DFT results

LAK with a full core hole on r2SCAN geometries gives a hydroxyl's O at interstitial H (charge +1) in indium gallium oxide (amorphous, 1 In per 2 Ga) (remark: such values missed their lab check; a learned potential made the glass; some sites aren't minima in HSE06; some sites include a lasting rearrangement of the glass) a mean O K-edge XAS centroid shift over 32 sites, relative to the same atom in the defect-free structure of 0.99 eV, a shift of the intensity-weighted mean energy of the oxygen K-edge absorption from the same atom's defect-free value, minimum over 32 sites of 0.55 eV, a first-moment (centroid) shift ΔE of the O K-edge absorption versus the same atom in the defect-free host, highest of 32 sites of 1.42 eV, a 1σ(ΔE_centroid) for O K-edge absorption over 32 sites of 0.23 eV, a mean O K-edge center-of-mass shift with respect to the defect-free structure at the same site, 7 sites bonded to 2 Ga of 0.96 eV and a defect-induced shift of the O K-edge XANES centroid for the same atom (mean of the 7 sites with 2 In + 1 Ga coordination) of 1.01 eV. r2SCAN with a full core hole gives the O atom (of those within 4 Å) whose 1s level changes most at an O vacancy (charge +2) in amorphous In-Ga-Zn-O (In:Ga:Zn = 1:3:2) (remark: such values missed their lab check; a learned potential made the glass; some sites include a lasting rearrangement of the glass) a defect-induced shift of the O K-edge XANES centroid for the same atom (mean of the 5 sites with 1 In + 2 Ga coordination) of -0.02 eV, a per-atom defect-induced shift of the O K-edge centroid, averaged over the 6 O sites coordinated by 1 In, 2 Ga and 1 Zn of -0.21 eV, a per-atom defect-induced shift of the O K-edge centroid, averaged over the 3 O sites coordinated by 1 In, 1 Ga and 1 Zn of -0.03 eV and a per-atom defect-induced shift of the O K-edge centroid, averaged over the 3 O sites coordinated by 1 In, 1 Ga and 2 Zn of -0.06 eV. r2SCAN with a full core hole predicts that the O atom (of those within 4 Å) whose 1s level changes most at an O vacancy (charge +2) in a-Ga2O3 (remark: such values missed their lab check; a learned potential made the glass; some sites aren't minima in HSE06; some sites include a lasting rearrangement of the glass) has a mean O K-edge XAS centroid shift over 39 sites, relative to the same atom in the defect-free structure of -0.18 eV, a shift of the intensity-weighted mean energy of the oxygen K-edge absorption from the same atom's defect-free value, minimum over 39 sites of -1.09 eV, a first-moment (centroid) shift ΔE of the O K-edge absorption versus the same atom in the defect-free host, highest of 39 sites of 0.55 eV, a 1σ(ΔE_centroid) for O K-edge absorption over 39 sites of 0.31 eV, a mean O K-edge center-of-mass shift with respect to the defect-free structure at the same site, 34 sites bonded to 3 Ga of -0.14 eV and a mean O K-edge center-of-mass shift with respect to the defect-free structure at the same site, 3 sites bonded to 4 Ga of -0.57 eV. LAK with a full core hole on r2SCAN geometries gives a hydroxyl's O at interstitial H (charge +1) in amorphous In-Zn oxide (In:Zn = 1:2) (remark: such values missed their lab check; a learned potential made the glass; some sites aren't minima in HSE06; some sites include a lasting rearrangement of the glass) a mean O K-edge XAS centroid shift over 27 sites, relative to the same atom in the defect-free structure of 1.00 eV, a shift of the intensity-weighted mean energy of the oxygen K-edge absorption from the same atom's defect-free value, minimum over 27 sites of 0.63 eV, a first-moment (centroid) shift ΔE of the O K-edge absorption versus the same atom in the defect-free host, highest of 27 sites of 1.36 eV, a 1σ(ΔE_centroid) for O K-edge absorption over 27 sites of 0.20 eV, a mean O K-edge center-of-mass shift with respect to the defect-free structure at the same site, 3 sites bonded to 2 In of 0.92 eV and a defect-induced shift of the O K-edge XANES centroid for the same atom (mean of the 6 sites with 2 In + 1 Zn coordination) of 1.07 eV. r2SCAN with half a core hole predicts that a hydroxyl's O at interstitial H (charge +1) in indium gallium oxide (amorphous, 1 In per 5 Ga) (remark: such values missed their lab check; a learned potential made the glass; some sites include a lasting rearrangement of the glass) has a mean O K-edge XAS centroid shift over 32 sites, relative to the same atom in the defect-free structure of 1.32 eV, a shift of the intensity-weighted mean energy of the oxygen K-edge absorption from the same atom's defect-free value, minimum over 32 sites of 0.88 eV, a first-moment (centroid) shift ΔE of the O K-edge absorption versus the same atom in the defect-free host, highest of 32 sites of 1.83 eV, a 1σ(ΔE_centroid) for O K-edge absorption over 32 sites of 0.23 eV, a mean O K-edge center-of-mass shift with respect to the defect-free structure at the same site, 14 sites bonded to 2 Ga of 1.39 eV and a defect-induced shift of the O K-edge XANES centroid for the same atom (mean of the 5 sites with 2 In + 1 Ga coordination) of 1.31 eV.